[HSE12s] Zn2Rh4MgGe in P4/mmm: N(E) within ~0.4 eV of EF = 0.245 states/eV per atom